crystal & system & method & remark & result \\
\hline
SiO2 on strained Si0.75Ge0.25(110) lattice-matched in plane to Si & Si atom (bonded to 3 Si at 2.35 to 2.37 Å; 0.0 Å from the defect's centre; 0.6 Å into the Si0.75Ge0.25 from the interface) at a Si dangling bond (backed by three Si, a centre of the Pb family) (charge -1; 0.6 Å into the Si0.75Ge0.25 from the interface) in a stack & HSE06 ΔSCF & atoms' shifts narrowly missed their lab check; one small model of the interface; the frozen core made Si's shifts 12% too large in test molecules & core-level Si 2p binding-energy shift (relative to the mean line inside the Si0.75Ge0.25 without the defect) -1.54 eV \\
all-amorphous HfO2-on-SiO2 stack & Si atom (bonded to 4 O at 1.59 to 1.71 Å; 3.8 Å from the defect's centre; 0.9 Å into the amorphous SiO2 from the interface) at interstitial O (charge 0; 0.7 Å into the amorphous SiO2 from the interface) in a stack & PBEsol ΔSCF on HSE06 geometries & atoms' shifts narrowly missed their lab check; one small model of the interface; includes a wider rearrangement of the stack; atoms move off their sites; the frozen core made Si's shifts 12% too large in test molecules & core-level Si 2p binding-energy shift (relative to the mean line inside the amorphous SiO2 without the defect) -0.50 eV; initial-state part of the Si 2p shift (relative to the mean line inside the amorphous SiO2 without the defect) -0.10 eV; final-state (screening) part of the Si 2p shift (relative to the mean line inside the amorphous SiO2 without the defect) -0.40 eV \\
SiO2 on (11-20) 4H-SiC & Si atom (bonded to 3 O at 1.61 to 1.72 Å and 1 C at 1.79 Å; 3.0 Å from the defect's centre; 0.4 Å into the amorphous SiO2 from the interface) at Si on C's site (charge +2; 2.6 Å into the 4H-SiC from the interface) in a stack & PBEsol ΔSCF on HSE06 geometries & atoms' shifts narrowly missed their lab check; one small model of the interface; includes a wider rearrangement of the stack; atoms move off their sites; the frozen core made Si's shifts 12% too large in test molecules; not converged with the cell's size & core-level Si 2p binding-energy shift (relative to the same atom without the defect) 3.08 eV; initial-state part of the Si 2p shift (relative to the same atom without the defect) 2.63 eV \\
SiO2-on-Si(001) system compressed by 1.5% along both in-plane axes & Si atom (bonded to 1 H at 1.47 Å, 1 O at 1.65 Å and 2 Si at 2.28 to 2.31 Å; bonded to the added O; 1.2 Å into the Si from the interface) at interstitial O (charge 0; 0.1 Å into the Si from the interface) in a stack & HSE06 ΔSCF & atoms' shifts narrowly missed their lab check; one small model of the interface; the frozen core made Si's shifts 12% too large in test molecules & core-level Si 2p binding-energy shift (relative to the mean line inside the Si without the defect) 0.84 eV \\